First-principles data

crystal  space group  case  theory  remark  result  observed
Al5Cu3Ru2  P4/mmm, #123  -  GGA-PBE  -  heat of formation -0.42 eV/atom  -
Zr3Sn3N8  R-3m  -  PW91  -  calculated minimum direct energy gap 1.763 eV  -
BaO6SrZr2  Amm2, #38  -  SevenNet-0+D3(BJ) (machine-learned potential)  -  volume 14.9 Å3/atom  -
cubic titania  Fm-3m, #225  -  revPBE  doubtful: it includes the strain energy of another functional's geometry  heat of formation -2.55 eV/atom  TiO2 (phase not stated): formation enthalpy = -944.7 kJ/mol (298 K)
PdSe  P42/mmc  -  r²SCAN  -  calculated band gap 0.00 eV  PdSe (B34, P42/m): band gap = 0.2 eV (polycrystal, thermal gap, n-type)
Be2PtRu  P4/mmm, #123  under 6 GPa pressure  GGA-PBEsol  without LO-TO splitting  ω_max(Γ) 523 cm⁻¹  -
β-tridymite silicon dioxide  P63/mmc, #194  -  GLLB-SC  -  electron effective mass m* 0.62 mₑ  SiO2 (amorphous): electron mass = 0.5 m_e (film, tunnelling effective mass, thermally grown thin oxide, Fowler-Nordheim tunnelling)
MoSi2Ti  Pmc21, #26  under biaxial strain of +1.5% in the (100) plane  GGA-PBE  -  DOS near EF (about ±0.2 eV) 0.812 states/eV per atom; strain energy Es 4.374 meV atom⁻¹; mean in-plane normal stress in the tension-positive convention 3.038 GPa  -
TiWAl6  P4/mmm  -  PET-MAD-S 1.6 (machine-learned potential)  -  B0 122 GPa  -
MgO4Zn3  P3m1, #156  under biaxial strain of -0.8% in the (0001) plane  r²SCAN  -  length of lattice vector a 3.225 Å; cell parameter along the c axis 10.45 Å; ρ_calc 5.017 g/cm^3; average distance from each atom to its closest neighbor 1.967 Å; smallest first-neighbour distance of zinc 1.968 Å; first-shell Zn bond distance (max.) 1.982 Å  -
Hf2TiO6  I4/mmm  at 8 GPa  GGA-PBEsol  -  volume 9.9 Å3/atom  -
NbO6Pb2Zr  P4mm, #99  -  MACE-MPA-0 (machine-learned potential)  -  c44 8.36 GPa  -
Bi2Te  P-3m1, #164  -  r2SCAN+D3(BJ)-ATM+SOC  doubtful  DOS near EF (about ±0.4 eV) 0.410 states/eV per atom  -
GaIn2Sb3  Imm2, #44  -  GGA-PBEsol  without LO-TO splitting  ω_max(Γ) 205 cm⁻¹  -
tantala  I4/mmm, #139  -  GGA-PBE  -  ΔE (vs. Pmm2 phase) 77.61 meV atom⁻¹  -
B3CoNi2  C2/m, #12  -  LDA  doubtful: it includes the strain energy of another functional's geometry  total-energy difference E − E(ordered Amm2) -1.969 meV atom⁻¹  -
TiWN2  P3m1  -  LAK  doubtful: it includes the strain energy of another functional's geometry  heat of formation -0.80 eV/atom  -
InN2Sc  R-3m, #166  -  GGA-PBE  -  electron effective mass m* 0.71 mₑ  -
BBi2Ga  P3m1, #156  under biaxial strain of -0.8% in the (0001) plane  PBEsol+D3(BJ)  -  calculated band gap 0.00 eV  -
Li2O2Pd  C2/c, #15  -  GGA-PBE  -  heat of formation -1.07 eV/atom  -
K2NbO6Ta  P4/mmm, #123  under biaxial strain of -1% in the (001) plane  TASK  -  calculated band gap 2.45 eV  unstrained KTa0.5Nb0.5O3 (alloy): band gap = 3.6 eV
AlN2Y  P3m1, #156  -  GW (G0W0@PBE)  -  calculated band gap 2.50 eV  -
Ru2AlO4  Fd-3m  -  PET-OMat-S (machine-learned potential)  -  volume 10.7 Å3/atom  -
fluorite-type scandium dihydride  Fm-3m, #225  -  GGA-PBEsol  -  heat of formation -0.76 eV/atom  formation enthalpy = -208 kJ/mol